FePdNi (No. 107) was studied in PBEsol+DMFT, where its largest lasting magnetic moment of any d shell in the paramagnetic regime equals 2.575 μ_B and its largest instantaneous d-shell magnetic moment equals 2.792 μ_B.
MnAl5 (No. 189) was studied in PBEsol+DMFT, where its largest lasting magnetic moment of any d shell in the paramagnetic regime equals 0.401 μ_B and its largest instantaneous d-shell magnetic moment equals 2.045 μ_B.
Co substituting for Pt (next to 8 Al and 4 Pt) in MnPt3Al2 (P4/mmm) (1 in 12) was studied in PBEsol+DMFT, where its largest lasting magnetic moment of any d shell in the paramagnetic regime equals 3.926 μ_B and its largest instantaneous d-shell magnetic moment equals 4.020 μ_B.
Within PBEsol+DMFT, Au substituting for Nb in NbTe4 (C2/c) (1 in 6) is found to have a largest lasting magnetic moment of any d shell in the paramagnetic regime of 0.084 μ_B and a largest instantaneous d-shell magnetic moment of 1.731 μ_B.
AgNiTe2 (No. 166) was studied in PBEsol+DMFT, where its largest lasting magnetic moment of any d shell in the paramagnetic regime equals 0.157 μ_B and its largest instantaneous d-shell magnetic moment equals 1.015 μ_B.
Within PBEsol+DMFT, MoIr3 (P63/mmc) is found to have a largest lasting magnetic moment of any d shell in the paramagnetic regime of 0.091 μ_B, a largest instantaneous d-shell magnetic moment of 1.757 μ_B and a mass enhancement m*/m of 1.033.
The (111) surface of Ta2Co6B (Fm-3m) (4.2 Å film) was studied in PBEsol+DMFT, where its largest lasting magnetic moment of any d shell in the paramagnetic regime equals 0.389 μ_B, its largest instantaneous d-shell magnetic moment equals 1.465 μ_B and its mass enhancement m*/m equals 1.792.
Within PBEsol+DMFT, Mn8Al7As (Cmmm) (middle pair) is found to have a largest lasting magnetic moment of any d shell in the paramagnetic regime of 2.456 μ_B and a largest instantaneous d-shell magnetic moment of 2.912 μ_B.
Within PBEsol+DMFT, a Mo dopant on an Al site in rhombohedral perovskite lanthanum aluminate (site fraction 1/8) is found to have a largest lasting magnetic moment of any d shell in the paramagnetic regime of 2.628 μ_B and a largest instantaneous d-shell magnetic moment of 2.829 μ_B.
VMnFeCo (No. 216) was studied in PBEsol+DMFT, where its largest lasting magnetic moment of any d shell in the paramagnetic regime equals 2.083 μ_B and its largest instantaneous d-shell magnetic moment equals 2.777 μ_B.
Ga substituting for Fe in FeCo2Ni (P4/mmm) (1 in 8) was studied in PBEsol+DMFT, where its largest lasting magnetic moment of any d shell in the paramagnetic regime equals 2.084 μ_B and its largest instantaneous d-shell magnetic moment equals 2.499 μ_B.
A Co dopant on a Fe site (site 1 of 2) in dhcp iron monohydride (No. 194) (6.25% Co doping) was studied in PBEsol+DMFT, where its largest lasting magnetic moment of any d shell in the paramagnetic regime equals 1.653 μ_B and its largest instantaneous d-shell magnetic moment equals 2.284 μ_B.
Within PBEsol+DMFT, a Ru dopant on a Si site in D03 triiron silicide (site fraction 1/8) is found to have a largest lasting magnetic moment of any d shell in the paramagnetic regime of 2.291 μ_B and a largest instantaneous d-shell magnetic moment of 2.584 μ_B.
Within PBEsol+DMFT, the ScInCrF6 (100) surface (No. 5) (11.6 Å thick) is found to have a largest lasting magnetic moment of any d shell in the paramagnetic regime of 3.920 μ_B and a largest instantaneous d-shell magnetic moment of 3.951 μ_B.
Nb5Mn4Ru (No. 123) was studied in PBEsol+DMFT, where its largest lasting magnetic moment of any d shell in the paramagnetic regime equals 0.195 μ_B, its largest instantaneous d-shell magnetic moment equals 1.833 μ_B and its mass enhancement m*/m equals 1.230.
Within PBEsol+DMFT, MnCoB2 (Pmc21) is found to have a largest lasting magnetic moment of any d shell in the paramagnetic regime of 0.913 μ_B and a largest instantaneous d-shell magnetic moment of 2.089 μ_B.
Within PBEsol+DMFT, a neutral B interstitial defect in NbCr2Se6 (No. 12) (27-site supercell) is found to have a largest lasting magnetic moment of any d shell in the paramagnetic regime of 3.093 μ_B and a largest instantaneous d-shell magnetic moment of 3.342 μ_B.
β-molybdenum monoboride was studied in PBEsol+DMFT, where its largest lasting magnetic moment of any d shell in the paramagnetic regime equals 0.059 μ_B, its largest instantaneous d-shell magnetic moment equals 1.718 μ_B and its mass enhancement m*/m equals 1.086.
Within PBEsol+DMFT, the IrCuO4 (110) surface (No. 109) (4.4 Å thick) is found to have a largest lasting magnetic moment of any d shell in the paramagnetic regime of 0.594 μ_B, a largest instantaneous d-shell magnetic moment of 0.927 μ_B and a mass enhancement m*/m of 2.162.
Ti2Pt2NiCuZn2 (P-4m2) was studied in PBEsol+DMFT, where its largest lasting magnetic moment of any d shell in the paramagnetic regime equals 0.166 μ_B and its largest instantaneous d-shell magnetic moment equals 1.617 μ_B.
Within PBEsol+DMFT, MnCoO4 (No. 12) is found to have a largest lasting magnetic moment of any d shell in the paramagnetic regime of 2.911 μ_B and a largest instantaneous d-shell magnetic moment of 3.132 μ_B.
Within PBEsol+DMFT, the Fe2Co3Ni2 (100) surface (No. 12) (7.7 Å thick) is found to have a largest lasting magnetic moment of any d shell in the paramagnetic regime of 2.808 μ_B and a largest instantaneous d-shell magnetic moment of 2.931 μ_B.
Within PBEsol+DMFT, a neutral Mn vacancy in Mn2ZnO6 (P-31m) (27-atom cell) is found to have a largest lasting magnetic moment of any d shell in the paramagnetic regime of 2.398 μ_B and a largest instantaneous d-shell magnetic moment of 2.795 μ_B.
the Hf2Mn3Ge (10-10) surface (No. 194) (8.5 Å thick) was studied in PBEsol+DMFT, where its largest lasting magnetic moment of any d shell in the paramagnetic regime equals 3.156 μ_B and its largest instantaneous d-shell magnetic moment equals 3.380 μ_B.
Neutral Ge on the Co site in Fe6CoGe (No. 123) (32-site supercell) was studied in PBEsol+DMFT, where its largest lasting magnetic moment of any d shell in the paramagnetic regime equals 2.232 μ_B and its largest instantaneous d-shell magnetic moment equals 2.531 μ_B.
A neutral vacant Si site in Co3Al3Si (No. 166) (28-site supercell) was studied in PBEsol+DMFT, where its largest lasting magnetic moment of any d shell in the paramagnetic regime equals 0.223 μ_B and its largest instantaneous d-shell magnetic moment equals 1.317 μ_B.
Within PBEsol+DMFT, TiAl2 (No. 59) is found to have a largest lasting magnetic moment of any d shell in the paramagnetic regime of 0.199 μ_B, a largest instantaneous d-shell magnetic moment of 1.663 μ_B and a mass enhancement m*/m of 1.145.
Within PBEsol+DMFT, a Mn dopant on an Ir site in Ti3IrO (No. 63) (site fraction 1/6) is found to have a largest lasting magnetic moment of any d shell in the paramagnetic regime of 0.295 μ_B and a largest instantaneous d-shell magnetic moment of 2.038 μ_B.
Within PBEsol+DMFT, CoPdNi (C2/m) is found to have a largest lasting magnetic moment of any d shell in the paramagnetic regime of 1.522 μ_B, a largest instantaneous d-shell magnetic moment of 1.856 μ_B and a mass enhancement m*/m of 3.558.
SrLaRu2Ge2 (No. 99) was studied in PBEsol+DMFT, where its largest lasting magnetic moment of any d shell in the paramagnetic regime equals 0.060 μ_B and its largest instantaneous d-shell magnetic moment equals 1.458 μ_B.
Within PBEsol+DMFT, the RhPtNi2 (100) surface (No. 119) (3.6 Å thick) is found to have a largest lasting magnetic moment of any d shell in the paramagnetic regime of 0.615 μ_B, a largest instantaneous d-shell magnetic moment of 1.292 μ_B and a mass enhancement m*/m of 2.205.
Within PBEsol+DMFT, a neutral native In interstitial in Ti3Au2In (No. 123) (24-site supercell) is found to have a largest lasting magnetic moment of any d shell in the paramagnetic regime of 0.503 μ_B and a largest instantaneous d-shell magnetic moment of 1.720 μ_B.